Calculated properties

- Cu2Ga2SeSTe2 in C2: SCAN (remark: doubtful: it includes the strain energy of another functional's geometry) energy of mixing from CuGaSTe and CuGaSeTe in the I212121 structure -1.687 meV/atom